{"formula": "amorphous InGaZnO4 (a-InGaZnO4)", "case": "Zn atom (bonded to 4 O at 1.92 to 2.00 Å), melt-quench model no. 8, without defects", "xc": "LAK on r2SCAN geometries", "remark": "such values missed their lab check; a learned potential made the glass", "quadrupole coupling C_Q of ⁶⁷Zn [MHz]": -15.5}